Computed values

gaseous [Ag(OtBu)]2 by ωB97M-V//PBE0-D3(BJ) -> spin multiplicity 2S+1 of the electronic ground state 1
solid Al(C4H10NO)(tBu)2 (C4H10NO has SMILES CNCCC[O-]), molecular crystal, space group Pbcn, 8 formula units per primitive cell, hypothetical packing copied from the Ga analogue by r²SCAN-D4//rev-vdW-DF2 (remark: the same calculation in rev-vdW-DF2 missed its lab check on differences between like compounds) -> magnitude of the static lattice energy (vibrations neglected) 106.0 kJ mol⁻¹, sublimation enthalpy at 298 K, estimated as the static lattice energy magnitude minus 2RT 101.1 kJ mol⁻¹, ΔE_disp (D4 part of the static sublimation energy) 57.2 kJ mol⁻¹
(0001) facet of a graphite crystal, one impact of a neutral 48 eV Ar atom, incident along the normal, aimed at a point 0.1 Å from the highest C atom, on a line that passes 0.10 Å from C at the top and 1.36 Å from C at the top, slab at 0 K, depths below the host's highest atom, negative above it by r²SCAN molecular dynamics (remark: one trajectory, not a mean) -> ΔE_pot at 182.6 fs 16.95 eV, ΔE_pot at 347.7 fs 11.58 eV
monoclinic hafnium oxide, substitutional Te impurity at the O site (Te(O)), oxygen site having 3 hafnium neighbours, mean distance 2.08 Å, excess of spin-up over spin-down worth 0 μB at charge +2 and 1 μB at charge +1 by HISS (remark: it has rearranged away from the named sites; one charge is never the lowest (negative U); such values missed their lab check) -> E(q = +2, Req of q = +1) − E(q = +2, Req of q = +2) 1.83 eV, S (q = +2, from the q = +1 geometry) 72, effective phonon energy ħΩ in charge state +2, along the +2/+1 configuration coordinate 23 meV, E(q = +1, Req of q = +2) − E(q = +1, Req of q = +1) 1.92 eV, S (q = +1, from the q = +2 geometry) 90, effective phonon energy ħΩ in charge state +1, along the +2/+1 configuration coordinate 19 meV